Calculations on an O atom (bonded to 3 In and 1 Zn; 2.90 Å from the defect) at interstitial H (charge +1; as a hydroxyl; nearest metals Ga at 2.5 Å, In at 2.6 Å, In at 2.7 Å, In at 2.8 Å and In at 2.8 Å) in amorphous In-Ga-Zn oxide (In:Ga:Zn = 3:2:1) with LAK on r2SCAN geometries (remark: such values missed their lab check; a learned potential made the glass) yield a ¹⁷O QCC (C_Q) of 0.95 MHz.

Calculations on the He interstitial at the (6,2) double Shockley stacking fault on the (0001) plane in silicon carbide (SiC) in P6<sub>3</sub>mc (4H polytype, Zhdanov symbol read towards the Si-terminated face, charge state q = 0) with r2SCAN (VASP) yield a He Bader charge (lowest site near the fault's middle) of -0.1 e and a shortest He-Si bond length on the energetically lowest site close to the fault's centre of 1.943 Å.

Calculations on gallium on the arsenic sublattice at the As core of an undissociated 60° perfect dislocation in gallium arsenide (GaAs) in F-43m (Burgers vector 1/2⟨110⟩, line along ⟨110⟩, glide plane (111), core structure: glide set, with a 5/7 ring and a single period, one defect per 16.0 Å of line) with r²SCAN (remark: not checked against measurements) yield a (+2/+1) transition level above the bulk valence band maximum for the defect at the dislocation core of 0.21 eV, a (+1/0) transition level above the bulk valence band maximum for the defect at the dislocation core of 0.44 eV, a +1/0 charge-state transition energy in the bulk crystal, away from the dislocation, referenced to the bulk valence band edge of 0.05 eV, a 0/-1 charge-state transition energy in the bulk crystal, away from the dislocation, referenced to the bulk valence band edge of 0.21 eV and a -1/-2 charge-state transition energy in the bulk crystal, away from the dislocation, referenced to the bulk valence band edge of 0.52 eV.

With rev-vdW-DF2, we obtain for CH<sub>2</sub>C(O)CHC(O)O* dissociation to CHC(O)CHC(O)O* + H* at the (100) surface of rhodium (remark: not checked against measurements) a reaction energy relative to isolated adsorbed species, without coadsorbate interactions of 0.27 eV.

Calculations on an In atom (bonded to 5 O; 3.96 Å from the defect) at an O vacancy with one H 3.9 Å away (charge -1; as H on metal; the missing O was bonded to 2 Ga and 1 Zn; the metals nearest to the vacant site are Ga at 1.3 Å, Ga at 2.1 Å, In at 2.1 Å, Ga at 3.3 Å and Ga at 3.4 Å) in amorphous InGaZnO_x (In/Ga/Zn molar ratio 1/2/1) with r²SCAN (remark: such values missed their lab check, which had only other elements; a learned potential made the glass; metals trap two of the electrons, and in HSE06 such forms are almost never as stable as charge +1) yield a ¹¹⁵In NQCC (C_Q) of 293 MHz and a quadrupolar asymmetry parameter η<sub>Q</sub> of 0.16.

With r2SCAN+rVV10, we obtain for substitutional F at one S site next to a vacant S site in the same S plane of freestanding single-layer 2H-WS<sub>2</sub> a stable charge state at midgap Fermi level of 0.00 e.

Calculations on the vapor-phase ligand metathesis of SiHCl<sub>3</sub> with In(CH<sub>3</sub>)<sub>3</sub> giving SiCl<sub>3</sub>CH<sub>3</sub> and InH(CH<sub>3</sub>)<sub>2</sub> with PW6B95-D3(BJ)//ωB97X-D3(BJ) (remark: not checked against measurements) yield a H(TS) − H(separated reactants) at 298 K on the singlet (S = 0) surface of 82.4 kJ/mol.

Calculations on a C atom (in C2H5Ga; bonded to 2 H, C and Ga) of the adsorbed product of the step O-H* + O-GaEt2* → (O)2GaEt* + C2H6 (earlier: GaEt3 binds at O-H and loses Et as C2H6) on hydroxylated alpha-phase Al<sub>2</sub>O<sub>3</sub> (0001) with 15.3 × 10¹⁴ bridging OH groups per cm² (adsorbed at an areal density of 0.73/nm²) with r2SCAN ΔSCF on r2SCAN+rVV10 geometries (remark: not checked against measurements; the product may have lower forms) yield a C 1s BE shift from C bonded to 2 H, C and Ga in gaseous GaEt3 of -1.10 eV, a ΔBE_initial(C 1s) vs C bonded to 2 H, C and Ga in gas-phase GaEt3 of -0.45 eV and a final-state (screening) part of the C 1s shift (relative to C bonded to 2 H, C and Ga in gaseous GaEt3) of -0.65 eV.

Calculations on a Zn atom (with a share of the trapped electrons; neighbours O at 1.95, 2.01 and 2.05 Å; nearest metal In at 2.56 Å; 4.64 Å from the defect) at interstitial H (charge -1; as a hydroxyl; nearest metals Zn at 2.5 Å, Zn at 2.7 Å, In at 2.8 Å, Zn at 2.8 Å and In at 3.1 Å) in amorphous In-Zn-O with In:Zn = 1:2 with r²SCAN (remark: a learned potential made the glass; it may ionize in a larger cell; metals trap two of the electrons, and in HSE06 such forms are almost never as stable as charge +1; includes a lasting rearrangement of the glass) yield a number of s electrons gained within the atom's sphere on introducing the defect of 0.08.

With r²SCAN, we obtain for the point defect Os<sub>i</sub> in tantalum carbide (TaC) in Fm-3m (remark: not checked against measurements) a heat of solution of Os from bulk osmium of 10.11 eV.

With r2SCAN+rVV10, we obtain for H-terminated Ge(110) (one H per top Ge atom) with 1.5 HCl per nm² adsorbed (cell area 1.36 nm²) (remark: a rebuilt layer, which a real surface needn't reach) a broken backbonds per supercell of 2.

With harmonic transition-state theory on RPBE//rev-vdW-DF2, we obtain for the reaction HCOOH* → HCOO* + H* on Ir(111) precovered with 2.5 Me-amd per nm² (1.61 nm² cell, Me-amd: N,N'-dimethylacetamidinate) (remark: the barrier may be too high, as the path starts above the reactants' lowest state; any barrier to entering the layer is left out) a log10 of the unblocked reaction probability per gas-surface encounter at 300 °C (no blocking by the layer) of -7.6.

With G0W0@ωB97X-D3(BJ)//ωB97X-D3(BJ), we obtain for gaseous As(SiMe3)Cl2 (name: dichloro(trimethylsilyl)arsine) a BE of occupied level 1 (levels counted from the highest, degeneracies grouped) of 9.0 eV, a BE of occupied level 2 (levels counted from the highest, degeneracies grouped) of 11.2 eV, a BE of occupied level 3 (levels counted from the highest, degeneracies grouped) of 11.5 eV, a BE of occupied level 4 (levels counted from the highest, degeneracies grouped) of 11.7 eV, a BE of occupied level 5 (levels counted from the highest, degeneracies grouped) of 12.4 eV and a BE of occupied level 6 (levels counted from the highest, degeneracies grouped) of 12.8 eV.

Calculations on the reaction SiFI2* → SiFI* + I* on Co/Si-terminated CoSi2(110) with harmonic transition-state theory on RPBE//rev-vdW-DF2 yield a log10(k<sub>1</sub>/s⁻¹), forward step, T = 200 °C of 12.1, a log10(k<sub>1</sub>/s⁻¹), forward step, T = 300 °C of 12.2, a log10(k<sub>1</sub>/s⁻¹), forward step, T = 400 °C of 12.2 and a log10 of the reverse reaction rate per site in s⁻¹ at unit coverages and 300 °C of 10.3.

Calculations on CH<sub>3</sub>CH<sub>2</sub>OH* → CH<sub>3</sub>CH<sub>2</sub>O* + H* on Ru(0001) with 0.6 p-cymene molecules per nm² preadsorbed (1.59 nm² cell, cymene: p-cymene) with optB88-vdW//rev-vdW-DF2 (remark: the same calculation in rev-vdW-DF2 missed its lab check on clean surfaces' barriers; any barrier to entering the layer is left out) yield an E<sub>TS</sub> relative to the gas-phase reactant of -0.25 eV.

Calculations on the aqueous cleavage of the Ti-O bond of TiF3-OTi(OH)3 (a cluster model of TiO2) by HF with H3O⁺ (3 further explicit waters, etchant at 1 mol/L, its parts already together, a path on which the metal first binds the new group) with PBE0-D3(BJ)/SMD//B3LYP-D4 (remark: this method missed its lab check; the change with temperature is unreliable; the metal has fewer neighbors than in many solids, so may react far more easily than its film; the metal may hold too few waters; ωB97M-V's barriers on metals are below measured ones; forms with a further bridge, which can be much lower, were left out) yield a log10(k<sub>Eyring</sub>/s⁻¹) per bond at 80 °C with 1 mol/L pre-associated etchant of 5.5.